Calculated properties

crystal & symmetry & case & functional & remark & result \\
\hline
cubic ZnPtCoMn & #216 & neutral Co vacancy, calculated in a cell of 32 atoms & r²SCAN & - & DOS within ~0.4 eV of EF 0.576 states/eV per atom; electron spin polarization in an energy window around EF -33.54 %; M_tot per cell 40.01 μ_B; largest atomic spin magnetic moment 3.839 μ_B \\
trigonal Pt5Se6Te4 & #164 & - & TM & - & DOS within ~0.4 eV of EF 0.345 states/eV per atom \\
Pt2Sn3 & P63/mmc & Sc substituting for Sn (10-fold site), 4.17% Sc & r²SCAN & - & DOS within ~0.4 eV of EF 0.308 states/eV per atom \\
ZnPS3 & R-3 & sheet, 1 layer & SevenNet-l3i5+D3(BJ) (machine-learned potential) & - & ΔHf -0.5 eV per atom \\
monoclinic CuLi2Na2FrP2 & #12 & - & sX-LDA & - & calculated VBM–CBM gap 1.1 eV \\
monoclinic Mn5Li7O12 & #10 & - & PBEsol & - & cell length a 4.860 Å; lattice constant b 8.432 Å; lattice parameter c 5.007 Å \\
(100) tetragonal Zn2Co5Mn surface & #139 & 4.0 Å thick layer & SevenNet-l3i5 (machine-learned potential) & - & γ_surf 1.3 J m⁻² \\
tetragonal AlAgZr2 & #123 & neutral Zr-on-Ag antisite defect, calculated in a cell of 32 atoms & r2SCAN+D3(BJ)-ATM & - & DOS within ~0.4 eV of EF 0.742 states/eV per atom \\
(100) orthorhombic Bi2Ti surface & #70 & 4.3 Å thick layer & PBEsol & - & E_vac − EF 4.3 eV \\
MoWS2Se2 & - & Cl on the S site (next to 2 Mo and 1 W) in a sheet, 1 out of 12 & HSE06 & doubtful & substitution energy E_sub 1.5 eV \\
(100) monoclinic GaI2 surface & #5 & 16.5 Å thick layer & rMS-RPBEl & - & EA 3.7 eV \\
(001) B1 CeSb surface & - & 9.4 Å thick layer & PBEsol & - & γ_surf 0.7 J m⁻² \\